Calculated properties

| Formula | Symmetry | Functional | Remark | Result | measured |
|---|---|---|---|---|---|
| trigonal NiPdCo | P-3m1, No. 164 | PET-OMat-S (machine-learned potential) | - | elastic modulus C44 67.23 GPa; Poisson's ratio (Voigt–Reuss–Hill average) 0.309 | - |
| trigonal SnZnAs2 | P3m1, No. 156 | DFT (PBE) | doubtful | elastic modulus C44 19.08 GPa; Poisson's ratio (Voigt–Reuss–Hill average) 0.281; polycrystalline longitudinal elastic wave velocity v_l 3.990 km s⁻¹; polycrystalline shear wave velocity 2.201 km s⁻¹; Debye temperature derived from elastic moduli 245.7 K | SnZnAs2 (I-42d): transverse speed of sound 2.49 km/s; SnZnAs2 (chalcopyrite, I-42d): Debye temperature 271 K |
| tetragonal Si2CSn | I-42d, No. 122 | DFT (PBEsol) | - | elastic modulus C44 94.33 GPa; Γ-point frequency of the computational cell's topmost phonon branch 673.8 cm-1; Poisson's ratio (Voigt–Reuss–Hill average) 0.249; polycrystalline longitudinal elastic wave velocity v_l 6.660 km s⁻¹; polycrystalline shear wave velocity 3.847 km s⁻¹; Debye temperature derived from elastic moduli 497.6 K | - |
| ThGeO4 | I41/amd | r2SCAN meta-GGA | - | elastic modulus C44 55.35 GPa; Poisson's ratio (Voigt–Reuss–Hill average) 0.350; polycrystalline longitudinal elastic wave velocity v_l 5.861 km s⁻¹; polycrystalline shear wave velocity 2.815 km s⁻¹; Debye temperature derived from elastic moduli 387.4 K | - |
| In4Se3S | R3m | MACE-MPA-0+D3(BJ) (machine-learned potential) | - | elastic modulus C44 10.92 GPa; Γ-point frequency of the computational cell's topmost phonon branch 265.8 cm-1; Poisson's ratio (Voigt–Reuss–Hill average) 0.264 | - |
| rhombohedral AlScLa2O6 | R-3, No. 148 | SevenNet-l3i5 (machine-learned potential) | doubtful: the cell is unstable against strain in DFT | elastic modulus C44 64.09 GPa | - |
| trigonal Ni3Co8Ir3 | P3m1, No. 156 | PET-OMat-S (machine-learned potential) | - | elastic modulus C44 84.03 GPa | - |
| rhombohedral GaAlO3 | R3c, No. 161 | MACE-MPA-0 (machine-learned potential) | - | elastic modulus C44 105.6 GPa; Poisson's ratio (Voigt–Reuss–Hill average) 0.275; polycrystalline longitudinal elastic wave velocity v_l 8.520 km s⁻¹; polycrystalline shear wave velocity 4.749 km s⁻¹; Debye temperature derived from elastic moduli 748.3 K | - |
| tetragonal PbSn2MgO4 | I4mm, No. 107 | SevenNet-l3i5+D3(BJ) (machine-learned potential) | - | elastic modulus C44 10.45 GPa; Γ-point frequency of the computational cell's topmost phonon branch 520.3 cm-1; Poisson's ratio (Voigt–Reuss–Hill average) 0.299 | - |
| tetragonal ordered Si1.5Ge0.5C | I-4m2, No. 119 | PET-OMAD-S (machine-learned potential) | - | elastic modulus C44 104.4 GPa; Poisson's ratio (Voigt–Reuss–Hill average) 0.281; theoretical Vickers hardness (H_v, empirical model) 11.67 GPa; polycrystalline longitudinal elastic wave velocity v_l 8.175 km s⁻¹; polycrystalline shear wave velocity 4.513 km s⁻¹; Debye temperature derived from elastic moduli 633.5 K | - |
| trigonal Al3CuNi | P3m1, No. 156 | PET-OMat-S (machine-learned potential) | - | elastic modulus C44 72.95 GPa | - |
| tetragonal Sn2Ag3Zr3 | P4mm, No. 99 | PET-OMat-S (machine-learned potential) | - | elastic modulus C44 44.57 GPa | - |
| Al3Ga5Te2Se3S3 | P3m1 | PET-OMat-S+D3(BJ) (machine-learned potential) | - | elastic modulus C44 9.81 GPa; Γ-point frequency of the computational cell's topmost phonon branch 405.8 cm-1; formation energy referenced to the P3m1 phases of Ga8Te2Se3S3 and Al8Te2Se3S3 -11.46 meV/atom | - |
| RuCuAl4 | R-3m | PET-OMat-S (machine-learned potential) | - | elastic modulus C44 27.74 GPa | - |
| HfWN2 | P-6m2 | MACE-MPA-0 (machine-learned potential) | - | elastic modulus C44 81.55 GPa; Poisson's ratio (Voigt–Reuss–Hill average) 0.287; polycrystalline longitudinal elastic wave velocity v_l 4.600 km s⁻¹; polycrystalline shear wave velocity 2.512 km s⁻¹; Debye temperature derived from elastic moduli 376.9 K | - |
| Ti2CuAl | P4/mmm | EAM (force field) | - | elastic modulus C44 45.19 GPa; Poisson's ratio (Voigt–Reuss–Hill average) 0.357 | - |
| delafossite InAgO2 | - | r2SCAN+rVV10 | - | elastic modulus C44 7.77 GPa; Poisson's ratio (Voigt–Reuss–Hill average) 0.394 | - |
| tetragonal ordered InAs0.4Sb0.6 | I-4m2, No. 119 | DFT (PBE) | - | elastic modulus C44 26.97 GPa; Poisson's ratio (Voigt–Reuss–Hill average) 0.281; theoretical Vickers hardness (H_v, empirical model) 3.151 GPa; polycrystalline longitudinal elastic wave velocity v_l 3.572 km s⁻¹; polycrystalline shear wave velocity 1.971 km s⁻¹; Debye temperature derived from elastic moduli 202.5 K | - |
| Co8GeSi7 | R3 | GFN1-xTB (tight binding) | - | elastic modulus C44 79.83 GPa | - |
| tetragonal Ca2Cs5As3 | I4/mmm, No. 139 | DFT (PBE) | - | elastic modulus C44 7.86 GPa; Γ-point frequency of the computational cell's topmost phonon branch 172.0 cm-1; Poisson's ratio (Voigt–Reuss–Hill average) 0.255; polycrystalline longitudinal elastic wave velocity v_l 2.782 km s⁻¹; polycrystalline shear wave velocity 1.596 km s⁻¹; Debye temperature derived from elastic moduli 154.0 K | - |
| rhombohedral ordered ZnS0.8Se0.2 | R3m, No. 160 | Stillinger-Weber (force field) | - | elastic modulus C44 25.24 GPa | - |
| MnFe2Ni | P4/mmm | MEAM (force field) | - | elastic modulus C44 69.75 GPa; Poisson's ratio (Voigt–Reuss–Hill average) 0.356; polycrystalline longitudinal elastic wave velocity v_l 5.396 km s⁻¹; polycrystalline shear wave velocity 2.549 km s⁻¹; Debye temperature derived from elastic moduli 375.0 K | - |
| tetragonal LaSi2NbO8 | I-4m2, No. 119 | SevenNet-0 (machine-learned potential) | - | elastic modulus C44 39.62 GPa; Poisson's ratio (Voigt–Reuss–Hill average) 0.357; polycrystalline longitudinal elastic wave velocity v_l 7.138 km s⁻¹; polycrystalline shear wave velocity 3.369 km s⁻¹; Debye temperature derived from elastic moduli 490.7 K | - |
| trigonal MgGeN2 | P3m1, No. 156 | PET-OMat-S (machine-learned potential) | - | elastic modulus C44 57.31 GPa; Poisson's ratio (Voigt–Reuss–Hill average) 0.262; polycrystalline longitudinal elastic wave velocity v_l 7.232 km s⁻¹; polycrystalline shear wave velocity 4.107 km s⁻¹; Debye temperature derived from elastic moduli 588.3 K | - |
| rhombohedral ordered MgTe0.125S0.375Se0.5 | R-3m, No. 166 | PET-OMAD-S (machine-learned potential) | - | elastic modulus C44 43.18 GPa; Γ-point frequency of the computational cell's topmost phonon branch 365.4 cm-1; formation energy referenced to the R-3m phases of Mg2SSe and Mg2TeSe 29.63 meV/atom; Poisson's ratio (Voigt–Reuss–Hill average) 0.231; polycrystalline longitudinal elastic wave velocity v_l 5.598 km s⁻¹; polycrystalline shear wave velocity 3.310 km s⁻¹ | - |
| HfZrGe2O8 | P422 | MACE-MPA-0 (machine-learned potential) | - | elastic modulus C44 59.59 GPa; Γ-point frequency of the computational cell's topmost phonon branch 744.7 cm-1; Poisson's ratio (Voigt–Reuss–Hill average) 0.349; polycrystalline longitudinal elastic wave velocity v_l 6.743 km s⁻¹; polycrystalline shear wave velocity 3.248 km s⁻¹; Debye temperature derived from elastic moduli 495.4 K | - |
| cubic MoIn7 | Im-3m, No. 229 | DFT (PBE) | not the ground state | elastic modulus C44 20.41 GPa; Γ-point frequency of the computational cell's topmost phonon branch 140.2 cm-1; max. atomic spin moment m_s 1.796 μ_B | - |
| RuPdSi4 | R-3m | PET-OMat-S (machine-learned potential) | - | elastic modulus C44 20.56 GPa; Poisson's ratio (Voigt–Reuss–Hill average) 0.443; polycrystalline longitudinal elastic wave velocity v_l 5.477 km s⁻¹; polycrystalline shear wave velocity 1.752 km s⁻¹; Debye temperature derived from elastic moduli 237.4 K | - |
| tetragonal ordered InP0.5As0.5 | P-4m2, No. 115 | GFN1-xTB (tight binding) | - | elastic modulus C44 23.73 GPa; Poisson's ratio (Voigt–Reuss–Hill average) 0.357; polycrystalline longitudinal elastic wave velocity v_l 4.087 km s⁻¹; polycrystalline shear wave velocity 1.926 km s⁻¹; Debye temperature derived from elastic moduli 214.5 K | - |
| tetragonal Ga2InSb3 | I-4m2, No. 119 | PET-MAD-S 1.6 (machine-learned potential) | - | elastic modulus C44 33.53 GPa; Poisson's ratio (Voigt–Reuss–Hill average) 0.264; theoretical Vickers hardness (H_v, empirical model) 3.843 GPa; polycrystalline longitudinal elastic wave velocity v_l 3.781 km s⁻¹; polycrystalline shear wave velocity 2.142 km s⁻¹; Debye temperature derived from elastic moduli 225.9 K | - |
| tetragonal Cu2Co | I4/mmm, No. 139 | MEAM (force field) | - | elastic modulus C44 79.17 GPa | - |
| rhombohedral WSiC2 | R3m, No. 160 | PET-OMat-S (machine-learned potential) | - | elastic modulus C44 71.09 GPa; Poisson's ratio (Voigt–Reuss–Hill average) 0.328; polycrystalline longitudinal elastic wave velocity v_l 6.287 km s⁻¹; polycrystalline shear wave velocity 3.181 km s⁻¹; Debye temperature derived from elastic moduli 467.4 K | - |